1. melt-quenched amorphous InGaZnO$_4$ (quench rate 270 K/ps), O atom (bonded to 2 In, 1 Ga and 1 Zn; 3.55 Å from the defect) at an O vacancy (charge 0; the missing O was bonded to 2 In and 1 Zn; nearest metals Zn at 1.7 Å, In at 1.9 Å, In at 2.4 Å, Zn at 2.9 Å and Zn at 3.1 Å): DFT-r2SCAN (remark: such values missed their lab check; a learned potential made the glass) quadrupole coupling C_Q of ¹⁷O 3.03 MHz, field-gradient asymmetry η 0.26
2. SiCl4 adsorbed on α-quartz SiO2(0001) with 9.7 F per nm², coverage 0.70 per nm², intact: r2SCAN+rVV10 deformation energy of the surface 0.01 eV, deformation energy of the adsorbate 0.00 eV, interaction energy of the deformed adsorbate and surface -0.31 eV, nonlocal dispersion term of the adsorption energy -0.24 eV, zero-point energy change on adsorption 0.01 eV, highest harmonic wavenumber of the adsorbate 614 cm-1